r2SCAN gives a P(Se) center in Y8BiTe4Se3 in R-3m, no. 166 (1 in 6) a unit-cell parameter a of 8.512 Å, a lattice constant c of 21.13 Å, a mean distance between the dopant and its 6 nearest neighbours of 2.747 Å and a ΔV_atom/V_atom of -0.162 %.
r2SCAN gives MgCd2HgSe4 in I-42m a unit-cell parameter a of 6.089 Å and a lattice constant c of 12.23 Å.
r2SCAN predicts that Na3TeH in P6_3/mmc, no. 194 has a unit-cell parameter a of 6.659 Å and a lattice constant c of 5.491 Å.
r2SCAN gives the (11-20) face of Cd2In2O5 in R3m, no. 160 (5.3 Å film) an EA of 4.64 eV.
PET-OMAD-S (machine-learned potential) predicts that the (1 0 0) face of Sc2HfGe2 in P4/mbm, no. 127 (10.7 Å film) has a surface energy per unit area of 1.83 J m⁻².
HSE06 gives a neutral P(Cu) center in Cu3PS4 in P-43m, no. 215 (32-atom cell) a density of electronic states g(E) within roughly 0.4 eV on either side of the Fermi level of 0.011 states/eV per atom.
PET-OMAD-S (machine-learned potential) predicts that Pd2AgAuZn in Cmcm has a transverse sound velocity v_t of the polycrystalline aggregate of 1.951 km s⁻¹ and a Debye temperature from elastic constants of 264.7 K.
r2SCAN gives the (1 1 0) face of Cs2TlRuF6 in Fm-3m, no. 225 (6.5 Å film) a net spin moment of 0.10 μ_B/atom.